PBE0-D3(BJ)//ωB97X-D3(BJ) run on abstraction ScBr3(g) + SiCl3(g) → ScBr2(g) + SiBrCl3(g) (remark: the same calculation in ωB97M-V missed its lab check on transition metals' reaction enthalpies) finished: reaction enthalpy at 298 K = 50.5 kJ/mol